Calculated properties

When α-Al is calculated with optB88-vdW, the isotropic shear modulus is 22.5 GPa, the isotropic Young's modulus is 60.9 GPa, the isotropic Poisson's ratio is 0.355, the elastic constant C11 is 98.7 GPa, the elastic constant C12 is 55.3 GPa and the elastic constant C13 is 55.3 GPa. Experimentally, Al (Fm-3m) has a shear modulus of 24.5 GPa, a Young's modulus of 70 GPa (thin rod), a Poisson's ratio of 0.34 (pure, soft), a C11 of 108.2 GPa (fcc) and a C12 of 62.6 GPa (single crystal, 293 K, ultrasonic).